Crystal & Space group & System & Functional & Result \\
\hline
ordered CdSi0.5Ge0.5P1.5As0.5 & No. 1 & - & PBEsol & mean atomic volume 22 A^3/atom \\
Zr6Fe7 & No. 166 & - & PBEsol & elastic stiffness constant C13 101.9 GPa; elastic stiffness constant C33 223.6 GPa; elastic stiffness constant C44 44.95 GPa; largest atomic spin magnetic moment 1.543 Bohr magnetons; Hill-averaged Poisson ratio 0.339; aggregate compressional wave velocity V_P 5.085 km/s \\
YGeS & No. 139 & - & PBEsol & formation energy per atom -1.4 eV atom⁻¹ \\
Sr2ZnAsBi & Cmc21 & Sn substituting for Bi, 1 in 6 & TM & calculated ε(lowest unoccupied) − ε(highest occupied) 0.000 eV \\